DFT results

When Cr3Si-type Nb$_3$Al is calculated with rev-vdW-DF2, the enthalpy of formation at 298 K (harmonic approximation) is -0.173 eV per atom.